Simulation summary

r2SCAN meta-GGA predicts that neutral antisite palladium on the gallium sublattice in intermetallic Pd₆CuGa (space group P4/mmm, tetragonal) (32-atom simulation cell) has an average DOS within approximately ±0.4 eV of the Fermi level of 0.892 states/eV per atom.
DFT (PBEsol) predicts that Ti3MoAlCo (space group Amm2) has an average DOS within approximately ±0.4 eV of the Fermi level of 0.797 states/eV per atom, a near-E_F spin polarization of 4.04 %, a maximum site-projected spin moment of 0.491 μB and an energy of mixing ΔE_mix (reference states: Ti₃MoAl₂ and Ti₃MoCo₂, both in space group Cmmm) of 46.46 meV atom⁻¹.